Calculated properties

r2SCAN-D4//ωB97X-D3(BJ) run on dipolar dissociation (DD) channel e⁻ + CHFBrI → I⁻ + [CHFBr]⁺ + e⁻ (gas phase) (remark: not checked against measurements) finished: thermochemical threshold at 0 K = 7.36 eV
transition-state theory on optB88-vdW//r2SCAN+rVV10 run on bare molybdenum(110), reaction C2F3O* → CF3* + CO* at a full inhibitor layer of CF3COOH (bound by CF3COOH → C2OF3* + O* + ½ H2; 3.9 per nm²), lateral cell area: 1.54 nm² (remark: r2SCAN+rVV10 missed its lab check on layers' densities and losses; the products may lie far above their lowest places) finished: log10 of the reverse rate constant in s⁻¹ at 250 °C = 8.8
r2SCAN on HSE06 geometries run on w-AlN, O_N-V_Al associate, charge 0, spin 1, about Cs symmetry, nucleus: N with 3 Al at 1.87 to 1.88 Å, with the most spin, mean of 2 alike (remark: in a test radical the isotropic part was over 25% off the all-electron value) finished: a_iso(¹⁴N) = 24.1 MHz, axial part b of the ¹⁴N hyperfine interaction (A∥ = a_iso + 2b) = 16.6 MHz
HSE06 ΔSCF on r2SCAN geometries run on a-InGaZnO₄ (cooling rate 3 K/ps), Ga atom (with a share of the trapped electrons; neighbours O at 1.88 and 1.88 Å; nearest metal Zn at 2.49 Å; 1.68 Å from the defect) at an O vacancy (charge 0; the missing O was bonded to 1 In, 1 Ga and 2 Zn; nearest metals Ga at 1.7 Å, Zn at 1.7 Å, In at 2.6 Å, Zn at 2.8 Å and Ga at 3.7 Å) (remark: not checked against measurements; a learned potential made the glass) finished: core-electron binding energy shift ΔCEBE of Ga 2p from the Ga mean in the defect-free film = 0.02 eV